Calculated properties

At the DFT (r2SCAN) level, Li2TcO3 (space group C2/c) shows an electron density-of-states effective mass of 15 m_0, a conduction-band effective DOS at 300 K of 1.4e+21 cm⁻³, a separation between the lowest conduction band and the next one of the same spin of 0.00 eV, an effective mass of a hole (m*_h) of 7.9 m_0, a m*_DOS,h of 8.4 m_0 and a N_v at 300 K of 6.1e+20 cm⁻³.

According to r²SCAN+rVV10, Cl₆K₂LiLu (space group Fm3̄m, no. 225) has an average Bader volume of K of 23.2 Å3, an average Bader volume of Li of 3.5 Å3, an average Bader volume of Lu of 12.8 Å3 and an average Bader volume of Cl of 32.3 Å3.

According to r²SCAN+rVV10, Bi₂O₄Sr (space group R3̄m, no. 166) has an electric field gradient V_zz at Sr of 6.33 ×10²¹ V/m², an electric field gradient asymmetry η at the strontium nucleus of 0.00, an absolute value of the nuclear quadrupole coupling constant of strontium of 46.7 MHz, a maximum strontium nuclear quadrupole resonance (NQR) frequency of 7.78 MHz, an electric field gradient V_zz at Bi of -85.7 ×10²¹ V/m² and an electric field gradient asymmetry η at the bismuth nucleus of 0.00.

According to DFT (r2SCAN), FeAl5 (space group I4/mcm) has an E_f of -0.1 eV/atom.

According to DFT (r2SCAN), the 99Ru Mössbauer parameters of RhRuSc₂ (space group P4/mmm, no. 123) has a δ(Ru) relative to metallic Ru of -0.11 mm/s, a Ru Mössbauer quadrupole coupling constant e²qQ of 0.18 mm/s, an electric field gradient V_zz at Ru of 2.34 ×10²¹ V/m² and an electric field gradient asymmetry η at the ruthenium nucleus of 0.00.

At the DFT (r2SCAN) level, MnRh₂W (space group P4/mmm, no. 123) shows an ε′(633 nm) of 11 and an imaginary part of the dielectric constant at a wavelength of 633 nm of 42.

At the DFT (r2SCAN) level, Al₂LaPd₅ (space group I4/mmm, no. 139) (remark: metallic, and in good metals electrons carry most of the heat) shows a Pugh's ratio B/G of 2.79, a compressional wave velocity of 4.61 km s⁻¹, a transverse sound velocity of 2.27 km s⁻¹, an average sound speed v_avg of 2.55 km s⁻¹, a θ_Debye of 298 K and a minimum lattice thermal conductivity of 0.79 W m-1 K-1.

At the r²SCAN+rVV10 level, As₂MnTe₄ (space group C2/m, no. 12) shows an elastic stiffness constant C44 of 3.8 GPa, an elastic stiffness constant C55 of 15.0 GPa, an elastic stiffness constant C66 of 32.5 GPa, an elastic stiffness constant C15 of -0.3 GPa, an elastic stiffness constant C25 of 2.4 GPa and an elastic stiffness constant C35 of 0.7 GPa.